DFT results

Task: estimate the r2SCAN result for Os₂EuGe₂ (space group I4/mmm, no. 139).
Answer: bulk elastic modulus 125 GPa

Q: What does PBE give for Pt₄PdTiSc₂ (space group P4/mmm, no. 123)?
A: The largest site-resolved magnetic moment is 0.35 Bohr magnetons, the saturation magnetization is 0.00 T, the modulus of the electron spin polarization P(EF) is 0.0 % and the energy by which FM order is favored over the best competing order is -0.8 meV per magnetic atom.

Q: What does r2SCAN+rVV10 give for RbAuS3 (space group C2/c)?
A: The average volume per atom is 26 A^3/atom.

Task: estimate the r2SCAN result for ScNi4B (space group P6/mmm).
Answer: modulus of rigidity (G) 85.2 GPa and Young's modulus 222 GPa

Q: What does r2SCAN+rVV10 give for SnPb₃Sb₂Te₄ (space group R3̄m, no. 166)?
A: The ΔEf is -0.3 eV atom⁻¹.

Q: What does r2SCAN give for MoTaBa₂O₆ (space group P4/mmm, no. 123)?
A: The average volume per atom is 14 A^3/atom.

Task: estimate the HSE06 result for ZnSe (zinc selenide).
Answer: calculated smallest direct band-gap energy Eg,dir 2.33 eV, calculated density 5.17 g/cm3 and energy above the lowest-energy combination of other phases -540 meV per atom
In the lab, it shows a band gap of 2.7 eV (zincblende, 298 K) and a density of 5.26 g/cm³ (300 K).

Task: estimate the r2SCAN+rVV10 result for Ra₂FrSbBr₂ (space group P6₃/mmc, no. 194).
Answer: calculated density 5.64 g/cm3 and energy above the lowest-energy combination of other phases 34 meV per atom

Task: estimate the a study of an altermagnet's splitting in HSE06 (with r2SCAN's k-mesh correction) result for MnNiCl₄ (space group Fdd2, no. 43) (remark: from a coarse k-mesh).
Answer: average altermagnetic splitting ⟨ΔE⟩ from HSE06 0.093 eV

Q: What does an optimally tuned hybrid (PBE-based, with a spin-orbit correction) give for Pb₂ZnWO₆ (lead zinc tungstate) (space group R3, no. 146)?
A: The calculated difference between the minimum direct gap and the fundamental gap with the optimally tuned hybrid functional is 0.25 eV.

Q: What does r2SCAN give for NbTi₂B₆ (space group P6/mmm, no. 191)?
A: The modulus of rigidity (G) is 252.2 GPa and the Young's modulus is 579 GPa.

Q: What does r2SCAN give for InTlBa₂ (space group Fm3̄m, no. 225)?
A: The bulk elastic modulus is 25 GPa.